compound & case & functional & remark & top-electrode voltage at which both polarization states are equally stable (to first order) [V] \\
\hline
a shorted capacitor of wurtzite Al0.67Sc0.33N (0001) between Ti-ended TiN(111) electrodes & 8 cation planes thick, ordered alloy with zigzag chains of the rarer cation, rock-salt TiN strained to fit the film, single domain, with 1/3 O added for each outermost cation at its top interface & r²SCAN+rVV10 & not checked against measurements; the electrode is strained by up to 5.6%; an interface reacted; carriers spilled into the film in r2SCAN+rVV10, so barriers and fields reflect a pinned band edge, not the interface & 0.22 \\